First-principles data

At the PBE level, Nb1 O8 Ta2 W1 [#10] shows a density of states within about 0.4 eV of the Fermi level of 0.449 states/eV per atom. At the LDA level, NiFBr [R3m] shows a formation energy of -1.01 eV per atom. At the PET-OMat-S+D3(BJ) (machine-learned potential) level, In2Al2BAs5 [Cm] (-3% biaxial strain in the (001) plane, other dimensions held) shows an energy relative to the unstrained cell of 21.48 meV/atom and a mean in-plane stress, positive in tension of -5.392 GPa. According to r2SCAN, α-NiS [#194] has a density of states within about 0.2 eV of the Fermi level of 0.652 states/eV per atom and a mean Fermi velocity of 3.475 10⁵ m/s. At the PBE level, Ge1 Ni2 Ru1 [#225] shows a lattice constant a of 5.848 Å, a density of 9.666 g/cm³ and a mean distance to the nearest neighbour of 2.532 Å. According to PBE, N5 Nb2 Ti2 Zr1 [#44] has a volume of 10.6 Å³ per atom. According to GFN1-xTB (tight binding), a freestanding sheet of Pt1 S2 Se2 Zr1 (both in-plane lattice constants changed by +3.2%) has a hole mass (harmonic mean over directions) of 1.201 m_e, an energy relative to the unstrained cell of 11.87 meV/atom and a mean in-plane stress, positive in tension of 1.516 N/m. At the MACE-MPA-0 (machine-learned potential) level, Al1 C2 Sc1 Zn1 [#115] (at p = 8 GPa) shows a volume of 12.8 Å³ per atom.